compound  theory  remark  site-to-site spread (SD) of the lowest single-hop O–O proton transfer barrier, q = +1 [eV]
interstitial H in amorphous InGaZnO4  r2SCAN  a learned potential made the glass; not checked against measurements  0.25